Computed values

transition-state theory with Eckart tunneling on r2SCAN-D4//ωB97X-D3(BJ) run on protonolysis reaction WHCl₅(g) + H₂(g) → WH₂Cl₄(g) + HCl(g) (remark: the same calculation in ωB97M-V missed its lab check on rates; a lower saddle may exist) finished: log₁₀ of the rate coefficient in cm³ molecule⁻¹ s⁻¹ at 100 °C in the high-pressure limit = -23.6, log₁₀ of the rate coefficient in cm³ molecule⁻¹ s⁻¹ at 200 °C in the high-pressure limit = -21.2, log₁₀ of the rate coefficient in cm³ molecule⁻¹ s⁻¹ at 300 °C in the high-pressure limit = -19.6, log₁₀ of the rate coefficient in cm³ molecule⁻¹ s⁻¹ at 400 °C in the high-pressure limit = -18.4
r2SCAN run on R3m InGaZnO₄ with Y substituted for 6.25% of the In atoms (7.7×10²⁰ cm⁻³), layered Ga/Zn ordering, periodically repeated neutral impurities, r2SCAN lattice of the pure host crystal, spin-orbit coupling not included (remark: the same calculation in HSE06 missed its lab check) finished: computed Δ(E_C − E_V) on doping for the host-like band edges = 0.080 eV
PBEsol ΔSCF on r2SCAN+rVV10 geometries run on OH-terminated 4H-SiC(0001) (one OH per surface Si atom), surface O atom (bonded to Si, and to C of the adsorbate; level with the adsorbate-free surface's top heavy atom) beside reacted CF2 (turned into CHF2 (with H from the slab, on O)), at a coverage of 1.02/nm² (remark: an idealized termination; other products may be lower) finished: O 1s core ionization energy (relative to the vacuum level of the surface with no adsorbate, calibrated using one experimental peak) = 537.52 eV
r2SCAN+rVV10//rev-vdW-DF2 run on SiHI₂ adsorbed on silicon-terminated NbSi₂(101̄2) after deposition of 13.7 at./nm² of silicon, 1.53 nm² of surface per periodic cell (remark: the same calculation in rev-vdW-DF2 missed its lab check on clean surfaces; an adsorbed state may be short-lived; the layer has a lower arrangement that the search missed) finished: ΔΔE_ads vs. clean surface (positive = weaker binding) = 0.04 eV
PBEsol on rescaled r2SCAN geometries run on IrAl [Pm-3m], He trapped at a vacancy of Al (remark: not checked against measurements; the real crystal is probably full of vacancies, unlike this ideal one) finished: common logarithm of the vacancy content per matrix atom that puts half of the He in He–vacancy complexes at 100 °C = -55.7, common logarithm of the vacancy content per matrix atom that puts half of the He in He–vacancy complexes at 400 °C = -30.7, common logarithm of the vacancy content per matrix atom that puts half of the He in He–vacancy complexes at 800 °C = -19.1
one-shot HSE06 on r2SCAN+rVV10 orbitals and geometries run on isolated slab with 8 metal-atom layers built from bulk ferroelectric Pca21 ZrO₂ in the (011) orientation, polarization along c, H₂O adsorbed on both sides, 3 per side per 38 Å² surface cell (remark: the same calculation in r2SCAN+rVV10 missed its lab check; includes the effect of the field from its faces' net charge; the bare film is only metastable) finished: E_ads per H₂O on the clean slab (negative if exothermic) = -1.189 eV
r2SCAN run on beta-Si3N4 [P63/m], Mg on Si's site next to Si on N's site, on the N site with 3 Si neighbours at a mean 1.73 Å, net spin 0 μB at charge +1 and 1 μB at charge 0 (remark: such energies were too low in their lab check) finished: vertical emission energy for radiative capture of an electron by the defect in charge state +1 = 1.65 eV, optical ionization energy (vertical) for electron detrapping from charge 0 = 3.49 eV, photon energy of vertical emission on hole capture at charge 0, if radiative = 1.50 eV, vertical valence-band-to-defect transition energy, initial charge +1 = 3.34 eV
r2SCAN run on N on O's site with added H near the interface of amorphous HfO2 on amorphous InGaZn4O7, 2.7 Å into the amorphous InGaZn4O7 from interface 1 (remark: one site in one model; the passivant doesn't stay bonded at the defect; its depth differs with its charge; this method missed its lab check) finished: O-H bond length, charge state +5 = 1.021 Å, harmonic O-H stretching-mode wavenumber (q = +5) = 2646 cm⁻¹, harmonic O-D stretch wavenumber at charge state +5 = 1926 cm⁻¹, ν_anh(O-D), charge +5 = 1613 cm⁻¹
HSE06 run on Ge dangling bond back-bonded to two Ge and one O near the HfO₂/Ge(001) interface, 0.4 Å into the Ge from interface 2, the lower (001) face of Ge against HfO2, total charge 0, reaction: Ge-H + HF → Ge-F + H2 (remark: one path at one site in one model; an end point may not be fully relaxed; may include a change elsewhere in the stack; not checked against measurements) finished: energy of the separated products relative to the separated reactants = 0.10 eV
HSE06 on r2SCAN geometries run on amorphous indium gallium zinc oxide with an atomic ratio of In:Ga:Zn = 2:3:1, Ga atom (bonded to 5 O; 2.96 Å from the defect) at interstitial H (charge +1; as a hydroxyl; nearest metals Ga at 2.3 Å, Zn at 2.5 Å, In at 2.6 Å, Ga at 3.0 Å and In at 3.2 Å) (remark: such values missed their lab check; a learned potential made the glass) finished: ⁷¹Ga quadrupolar coupling constant C_Q = 32.5 MHz
r2SCAN+rVV10 run on clean Si(001)-(2×1) with rebonded SB steps, reaction SnH4(g) → SnH3* + H* (dissociative adsorption) at the two atoms of the upper terrace's last dimer (bare Si and bare Si), cell cross-section 4.73 nm² parallel to the surface (remark: a structure isn't fully relaxed; the steps were kept buckled, though a level form with spins is lower in some methods; the surface has already gained unpaired spins) finished: ΔE_ZPE of adsorption, prior to reaction = 0.03 eV
HSE06 on r2SCAN geometries run on amorphous indium gallium zinc oxide with an atomic ratio of In:Ga:Zn = 1:4:1, O atom (bonded to 1 In and 2 Ga; 2.95 Å from the defect) at an O vacancy holding one H (charge -1; as H on metal; the missing O was bonded to 1 In, 1 Ga and 1 Zn; nearest metals Ga at 1.5 Å, In at 1.8 Å, Zn at 2.3 Å, In at 3.4 Å and Ga at 3.6 Å) (remark: such values missed their lab check; a learned potential made the glass; metals trap two of the electrons, and in HSE06 such forms are almost never as stable as charge +1) finished: ¹⁷O C_Q = 5.14 MHz